Simulation summary

Task: estimate the r²SCAN result for Na5ReO6 (space group C2/m).
Answer: crystal density 4.65 g/cm^3, energy relative to the most stable decomposition products -115 meV/atom and cohesive energy (E_coh) 4.41 eV per atom

Q: What does GW (G0W0 from HSE06) give for C18S2F10 (space group P-1) (start: HSE06)?
A: The calculated E_gap is 4.27 eV.